Calculated properties

r2SCAN+U+rVV10 run on tungsten(V) fluoride in C2/c finished: modulus of rigidity (G) = 10.1 GPa, Young's modulus of elasticity = 26.5 GPa, Poisson's ratio = 0.32, crystallographic density Dx = 5.65 g/cm³, bulk modulus under hydrostatic loading = 21.3 GPa, universal elastic anisotropy index = 9.1
r²SCAN run on Ca3PtSn5 in P-62m finished: modulus of rigidity (G) = 11.2 GPa, Young's modulus of elasticity = 31.4 GPa, Poisson's ratio = 0.40, crystallographic density Dx = 6.42 g/cm³, bulk modulus under hydrostatic loading = 54.5 GPa, universal elastic anisotropy index = 15
r²SCAN run on AuHfN in Pmmn finished: modulus of rigidity (G) = 45.8 GPa, Young's modulus of elasticity = 124 GPa, Poisson's ratio = 0.35, crystallographic density Dx = 13.5 g/cm³, bulk modulus under hydrostatic loading = 126 GPa, universal elastic anisotropy index = 4.1
r²SCAN run on MoGaGe in P3212 finished: modulus of rigidity (G) = 120 GPa, Young's modulus of elasticity = 293 GPa, Poisson's ratio = 0.22, crystallographic density Dx = 8.78 g/cm³, bulk modulus under hydrostatic loading = 174 GPa, universal elastic anisotropy index = 0.09
r2SCAN+rVV10 run on Bi2Te in I41/amd finished: modulus of rigidity (G) = 21.6 GPa, Young's modulus of elasticity = 56.4 GPa, Poisson's ratio = 0.31, crystallographic density Dx = 8.69 g/cm³, bulk modulus under hydrostatic loading = 47.0 GPa, universal elastic anisotropy index = 0.46
r2SCAN+rVV10 run on C2H12N6O6S2Zn in Fdd2 finished: modulus of rigidity (G) = 10.3 GPa, Young's modulus of elasticity = 27.9 GPa, Poisson's ratio = 0.35, crystallographic density Dx = 1.91 g/cm³, bulk modulus under hydrostatic loading = 30.8 GPa, universal elastic anisotropy index = 1.3
r²SCAN run on Mg2Ir3Sn in P-3m1 finished: modulus of rigidity (G) = 101 GPa, Young's modulus of elasticity = 256 GPa, Poisson's ratio = 0.27, crystallographic density Dx = 13.4 g/cm³, bulk modulus under hydrostatic loading = 185 GPa, universal elastic anisotropy index = 0.20
r2SCAN+U run on CuNiAuO4 in Imma finished: modulus of rigidity (G) = 45.4 GPa, Young's modulus of elasticity = 125 GPa, Poisson's ratio = 0.37, crystallographic density Dx = 8.16 g/cm³, bulk modulus under hydrostatic loading = 162 GPa, universal elastic anisotropy index = 0.27
r²SCAN run on Ca3Ag2In9 in Immm finished: modulus of rigidity (G) = 24.3 GPa, Young's modulus of elasticity = 62.9 GPa, Poisson's ratio = 0.29, crystallographic density Dx = 6.51 g/cm³, bulk modulus under hydrostatic loading = 50.5 GPa, universal elastic anisotropy index = 0.61
r²SCAN run on V2Mn3CoGa2 in R3m finished: modulus of rigidity (G) = 54.4 GPa, Young's modulus of elasticity = 141 GPa, Poisson's ratio = 0.29, crystallographic density Dx = 7.22 g/cm³, bulk modulus under hydrostatic loading = 113 GPa, universal elastic anisotropy index = 5.0
r²SCAN run on Ni2TaIn in Fm-3m finished: modulus of rigidity (G) = 63.5 GPa, Young's modulus of elasticity = 172 GPa, Poisson's ratio = 0.35, crystallographic density Dx = 11.9 g/cm³, bulk modulus under hydrostatic loading = 194 GPa, universal elastic anisotropy index = 1.6
r²SCAN run on Pd5Sn7 in I4mm finished: modulus of rigidity (G) = 32.8 GPa, Young's modulus of elasticity = 88.4 GPa, Poisson's ratio = 0.35, crystallographic density Dx = 8.95 g/cm³, bulk modulus under hydrostatic loading = 97.0 GPa, universal elastic anisotropy index = 0.23
r²SCAN run on BaRhZn2Ga in P4/mmm finished: modulus of rigidity (G) = 34.1 GPa, Young's modulus of elasticity = 88.2 GPa, Poisson's ratio = 0.29, crystallographic density Dx = 6.41 g/cm³, bulk modulus under hydrostatic loading = 71.5 GPa, universal elastic anisotropy index = 4.4
r²SCAN run on lutetium orthoniobate in C2/m finished: modulus of rigidity (G) = 40.3 GPa, Young's modulus of elasticity = 111 GPa, Poisson's ratio = 0.38, crystallographic density Dx = 6.21 g/cm³, bulk modulus under hydrostatic loading = 151 GPa, universal elastic anisotropy index = 2.6
r2SCAN+rVV10 run on K2SrBr4 in Pbam finished: modulus of rigidity (G) = 8.1 GPa, Young's modulus of elasticity = 21.2 GPa, Poisson's ratio = 0.30, crystallographic density Dx = 3.24 g/cm³, bulk modulus under hydrostatic loading = 17.5 GPa, universal elastic anisotropy index = 0.35
r²SCAN run on CaAgAsO4 in Cmcm finished: modulus of rigidity (G) = 38.0 GPa, Young's modulus of elasticity = 101 GPa, Poisson's ratio = 0.33, crystallographic density Dx = 4.91 g/cm³, bulk modulus under hydrostatic loading = 95.3 GPa, universal elastic anisotropy index = 0.34
r²SCAN run on PdPt3Al4 in R3 finished: modulus of rigidity (G) = 83.0 GPa, Young's modulus of elasticity = 218 GPa, Poisson's ratio = 0.31, crystallographic density Dx = 11.5 g/cm³, bulk modulus under hydrostatic loading = 195 GPa, universal elastic anisotropy index = 0.02
r²SCAN run on Ti3TaNb in C2/m finished: modulus of rigidity (G) = 35.3 GPa, Young's modulus of elasticity = 97.2 GPa, Poisson's ratio = 0.38, crystallographic density Dx = 7.87 g/cm³, bulk modulus under hydrostatic loading = 129 GPa, universal elastic anisotropy index = 0.74
r2SCAN+U run on MoPO4 in Cmcm finished: modulus of rigidity (G) = 58.7 GPa, Young's modulus of elasticity = 151 GPa, Poisson's ratio = 0.28, crystallographic density Dx = 4.46 g/cm³, bulk modulus under hydrostatic loading = 105 GPa, universal elastic anisotropy index = 1.3
r2SCAN+rVV10 run on anti-Th3P4-type Pr4As3 finished: modulus of rigidity (G) = 34.3 GPa, Young's modulus of elasticity = 89.1 GPa, Poisson's ratio = 0.30, crystallographic density Dx = 7.03 g/cm³, bulk modulus under hydrostatic loading = 74.1 GPa, universal elastic anisotropy index = 0.29 [measured: density = 7.196 g/cm³ (anti-Th3P4 type, X-ray diffraction)]
r2SCAN+U run on CoTi3V2(PO4)6 in P1 finished: modulus of rigidity (G) = 63.9 GPa, Young's modulus of elasticity = 166 GPa, Poisson's ratio = 0.30, crystallographic density Dx = 3.31 g/cm³, bulk modulus under hydrostatic loading = 134 GPa, universal elastic anisotropy index = 0.05
r²SCAN run on Ba2In7Sn in P-4m2 finished: modulus of rigidity (G) = 16.0 GPa, Young's modulus of elasticity = 42.4 GPa, Poisson's ratio = 0.32, crystallographic density Dx = 6.46 g/cm³, bulk modulus under hydrostatic loading = 39.8 GPa, universal elastic anisotropy index = 1.7
r²SCAN run on calcium selenate in Cmce finished: modulus of rigidity (G) = 30.7 GPa, Young's modulus of elasticity = 80.0 GPa, Poisson's ratio = 0.30, crystallographic density Dx = 3.67 g/cm³, bulk modulus under hydrostatic loading = 67.6 GPa, universal elastic anisotropy index = 3.1 [measured: CaSeO4 (tetragonal, I41/a): density = 3.93 g/cm³]
r²SCAN run on Ti4VFe in C2/m finished: modulus of rigidity (G) = 56.7 GPa, Young's modulus of elasticity = 146 GPa, Poisson's ratio = 0.29, crystallographic density Dx = 5.41 g/cm³, bulk modulus under hydrostatic loading = 114 GPa, universal elastic anisotropy index = 0.37